Simulation summary

- Mn$_2$AlIn [P4/mmm]: PET-OMat-S (machine-learned potential) C$_{11}$ 167.2 GPa, C$_{12}$ 7.48 GPa, C$_{13}$ 84.64 GPa, C$_{33}$ 115.6 GPa, C$_{44}$ 69.82 GPa
- PbPdBN [P4/nmm]: PET-OMat-S (machine-learned potential) C$_{11}$ 148.7 GPa, C$_{12}$ 87.33 GPa, C$_{13}$ 60.26 GPa, C$_{33}$ 89.73 GPa, C$_{44}$ -249.9 GPa
- Li$_2$PbCrO$_4$ [I$\bar{4}$2m]: DFT-HSE06 (remark: doubtful: the cell is unstable against strain in DFT) C$_{11}$ 166.2 GPa, C$_{12}$ 67.96 GPa, C$_{13}$ 65.50 GPa, C$_{33}$ 95.75 GPa, C$_{44}$ -10.86 GPa
- dhcp palladium: GFN1-xTB (tight binding) C$_{11}$ 140.6 GPa, C$_{12}$ 172.2 GPa, C$_{13}$ 137.0 GPa, C$_{33}$ 177.1 GPa, C$_{44}$ 10.25 GPa
- LaInGeN2O2 [P3m1]: DFT-r2SCAN (remark: doubtful: the cell is unstable against strain in DFT) C$_{11}$ 114.0 GPa, C$_{12}$ 110.2 GPa, C$_{13}$ 84.00 GPa, C$_{33}$ 222.5 GPa, C$_{44}$ -10.99 GPa
- PbInAsSe [R3m]: DFT-r2SCAN (remark: doubtful: the cell is unstable against strain in DFT) C$_{11}$ 49.95 GPa, C$_{12}$ 36.52 GPa, C$_{13}$ 28.84 GPa, C$_{33}$ 56.55 GPa, C$_{44}$ -29.10 GPa
- cesium tribromide [R$\bar{3}$m]: DFT (LDA) C$_{11}$ 11.07 GPa, C$_{12}$ 11.08 GPa, C$_{13}$ 8.23 GPa, C$_{33}$ 11.61 GPa, C$_{44}$ -1.05 GPa
- MgTi$_3$Pt$_4$ [R$\bar{3}$m]: SevenNet-0 (machine-learned potential) C$_{11}$ 206.8 GPa, C$_{12}$ 151.9 GPa, C$_{13}$ 135.5 GPa, C$_{33}$ 215.9 GPa, C$_{44}$ -15.67 GPa
- AuCdSb [P213]: PET-MAD-S 1.6 (machine-learned potential) C$_{11}$ 60.03 GPa, C$_{12}$ 65.76 GPa, C$_{44}$ 9.19 GPa
- CsCd$_4$N$_2$As [P4/mmm]: DFT-PBEsol C$_{11}$ 96.22 GPa, C$_{12}$ 29.12 GPa, C$_{13}$ 16.58 GPa, C$_{33}$ 57.99 GPa, C$_{44}$ -3.35 GPa
- Ba$_2$BO$_3$Br [P321]: DFT-HSE06 (remark: doubtful: the cell is unstable against strain in DFT) C$_{11}$ 32.63 GPa, C$_{12}$ 41.53 GPa, C$_{13}$ 9.19 GPa, C$_{33}$ 26.50 GPa, C$_{44}$ 2.60 GPa
- ZrSi5N8 [I-4]: DFT-PBEsol (remark: doubtful: the cell is unstable against strain in DFT) C$_{11}$ 65.19 GPa, C$_{12}$ 465.2 GPa, C$_{13}$ 182.0 GPa, C$_{33}$ 244.1 GPa, C$_{44}$ 109.2 GPa
- zirconium dialuminide [P6$_2$22]: PET-OMat-S (machine-learned potential) (remark: doubtful: the cell is unstable against strain in DFT) C$_{11}$ 36.64 GPa, C$_{12}$ 135.7 GPa, C$_{13}$ 46.45 GPa, C$_{33}$ 194.9 GPa, C$_{44}$ -144.5 GPa
- Ba$_2$LaTaO$_6$ [R$\bar{3}$]: MACE-MPA-0 (machine-learned potential) (remark: doubtful: the cell is unstable against strain in DFT) C$_{11}$ 147.3 GPa, C$_{12}$ 152.9 GPa, C$_{13}$ 86.75 GPa, C$_{33}$ 178.4 GPa, C$_{44}$ -16.13 GPa
- Au4Ge [I-42m]: PET-OMat-S (machine-learned potential) C$_{11}$ 88.07 GPa, C$_{12}$ 80.10 GPa, C$_{13}$ 101.8 GPa, C$_{33}$ 179.2 GPa, C$_{44}$ 20.24 GPa
- BaHfSe$_3$ [P6$_3$/mmc]: PET-OMat-S (machine-learned potential) C$_{11}$ 67.97 GPa, C$_{12}$ 28.20 GPa, C$_{13}$ 13.16 GPa, C$_{33}$ 73.30 GPa, C$_{44}$ -11.39 GPa